DFT results

BaMnPbBi in Imm2
functional: MACE-MPA-0 (machine-learned potential)
lowest optical phonon at the zone centre (negative if imaginary): 11.82 cm⁻¹